| Formula | Space group | Case | Functional | Remark | Result |
|---|---|---|---|---|---|
| Mg3Hg2ZnS6 | P3m1 | same cell size and shape as Cd3Hg2ZnS6 | HSE06 | - | calculated band gap 1.51 eV |
| SnB2TiS6 | R-3 | - | PBEsol | doubtful: the gap is so narrow that the bands may be inverted | m_h* (harmonic average over directions) 0.373 mₑ |
| PbPtS3Te | P3m1 | - | LDA | - | D(E) averaged from about 0.2 eV below to about 0.2 eV above E_F 0.372 states/eV per atom |
| TaIrPtNi | Pmmm | - | r2SCAN+rVV10 | - | D(E) averaged from about 0.2 eV below to about 0.2 eV above E_F 0.250 states/eV per atom; average Fermi velocity 4.042 10⁵ m/s |
| BaTiN2 | P4/nmm | - | PET-OMat-S (machine-learned potential) | - | Voigt–Reuss–Hill shear modulus 37.29 GPa; Young's modulus E in the Hill approximation 98.99 GPa; elastic constant C11 163.6 GPa; elastic constant C12 137.8 GPa; elastic constant C13 55.97 GPa; elastic constant C33 103.9 GPa |
| Hf3TaPd2 | P4mm | - | r2SCAN+rVV10 | - | D(E) averaged from about 0.2 eV below to about 0.2 eV above E_F 0.605 states/eV per atom |
| AgTlI2 | I4/mcm | under 2 GPa | r2SCAN | without LO-TO splitting | highest phonon wavenumber at q = 0 (without LO–TO splitting) 138 1/cm |
| Ge5C | P21 | - | AM05 | - | calculated band gap 0.00 eV |